First-principles data

formula & symmetry & method & lowest optical phonon at the zone centre (negative if imaginary) [cm⁻¹] & mean electronic relative permittivity & long-wavelength refractive index (mean over directions) \\
\hline
Sc2Hf2O7 & C2/m & DFT-PBEsol & 33.63 & 4.042 & 2.010 \\